Within DFT (PBE), ordered Sn<sub>0.75</sub>Ge<sub>0.25</sub> (space group P-4m2) is found to have an electronic DOS in a window of about ±0.4 eV centered on the Fermi energy of 0.119 states/eV per atom and an enthalpy of mixing ΔH<sub>mix</sub> with respect to pure Fd-3m germanium and Fd-3m tin of 34.87 meV/atom. Within rev-vdW-DF2, cobalt vanadium telluride (CoVTe4) (space group P-6m2) is found to have an electronic DOS in a window of about ±0.4 eV centered on the Fermi energy of 0.712 states/eV per atom, a spin polarization around the Fermi energy of -13.23 % and a maximum local spin moment of 0.755 Bohr magnetons. A neutral native Ge interstitial (Ge<sub>i</sub>) in Si<sub>2</sub>CGe (space group R3m) (supercell of 28 atoms) was studied in DFT (PBEsol), where its electronic DOS in a window of about ±0.4 eV centered on the Fermi energy equals 0.202 states/eV per atom. Within LAK, a neutral Si interstitial in Pd2Si (space group I4/mmm) (under +1.5% of biaxial strain in the (001) plane, 24-atom cell) is found to have an electronic DOS in a window of about ±0.4 eV centered on the Fermi energy of 0.433 states/eV per atom. Within SCAN, TaTiC<sub>2</sub> (space group R-3m) is found to have an electronic DOS in a window of about ±0.4 eV centered on the Fermi energy of 0.283 states/eV per atom. A neutral native N interstitial (N<sub>i</sub>) in RuWN<sub>2</sub> (space group P3m1) (supercell of 32 atoms) was studied in DFT (r2SCAN), where its electronic DOS in a window of about ±0.4 eV centered on the Fermi energy equals 0.415 states/eV per atom. An O-on-B substitution (OB) (site 6 of 8) in ordered W<sub>0.75</sub>Mo<sub>0.25</sub>B<sub>2</sub> (space group P3m1) (12.5% O substitution) was studied in RPBE, where its electronic DOS in a window of about ±0.4 eV centered on the Fermi energy equals 0.326 states/eV per atom. Within PBE+D3(BJ), a neutral S vacancy (next to 1 Hf and 2 Ta) in HfTaS2Se2 (space group Pm) (24 atoms per supercell) is found to have an electronic DOS in a window of about ±0.4 eV centered on the Fermi energy of 0.337 states/eV per atom.